r2SCAN+U gives monoclinic Mo₈O₂₃ (#13) an occupation n_4d per Mo atom of 3.3, a Mo 4d-band center vs. VBM (occupied states) of -5.78 eV, an occupation n_2p per O atom of 4.7 and an O 2p-band center vs. VBM (occupied states) of -4.32 eV.